## OH-terminated amorphous HfO2 (6.7 OH nm⁻²), tetrakis(dimethylamido)hafnium adsorbed on a full inhibitor layer of iodoethane (bound by EtI → C2H5* + I*; 1.7 per nm²), less one molecule per cell,, lateral cell area 1.19 nm², under 10 Pa of gas
transition-state theory on r2SCAN+rVV10 results
remark: not checked against measurements; one patch of a glass that a learned potential made; with estimated vibrations
log10 θeq of the intact molecule at 250 °C, neglecting reactions: -4.3

## isolated neutral Mn–Zn diatomic system, spin-polarized (unrestricted), lowest state found
scalar-relativistic PBE0 results
remark: unlike r2SCAN's
number of excess majority-spin electrons at a distance of 0.6 Å: 1
number of excess majority-spin electrons at a distance of 1.5 Å: 5

## hydroxylated α-Al2O3(0001), with 15.3 bridging OH per nm², band of the O-H stretch of hydrogen-bonded OH bonded to two Al and Hf (2 modes per cell) at the reacting site before the step O-HfCl3* + H2O → O-HfCl2(OH)* + HCl (earlier: HfCl4 binds at O-H and loses Cl as HCl), 1.4 nm² cell
r2SCAN+rVV10 results
remark: such values missed their lab check in r2SCAN+rVV10
lowest harmonic normal-mode frequency within the band: 3372 cm-1
ω_harm (highest mode of the band): 3402 cm-1

## amorphous form of InGaZnO4, O atom (bonded to 1 In, 1 Ga and 2 Zn; 3.47 Å from the defect) at interstitial H (charge -1; as a hydroxyl; nearest metals Zn at 2.5 Å, Zn at 2.6 Å, In at 2.6 Å, In at 2.8 Å and Ga at 2.9 Å)
LAK on r2SCAN geometries results
remark: such values missed their lab check; a learned potential made the glass; metals trap two of the electrons, and in HSE06 such forms are almost never as stable as charge +1; includes a lasting rearrangement of the glass
C_Q (e²qQ/h) of ¹⁷O: -2.42 MHz